Computed values

* Ni4Sc5Mg (space group P4/mmm), (110) surface, 6.7 Å thin film: r2SCAN+rVV10 WF 3.61 eV
* CaAg3Ga2 (space group P6/mmm), neutral Ga vacancy, 36-atom cell: GGA-PBEsol density of states within about 0.4 eV of the Fermi energy 0.391 states/eV per atom